Simulation summary

When Cu₂Mg Laves phase is calculated with LAK, the bulk modulus is 90 GPa. As measured, it has a bulk modulus of 87.99 GPa (298 K, adiabatic).
We ran RPBE on tetragonal AuLaSb₂ [P4/nmm] and found that its bulk modulus is 60 GPa.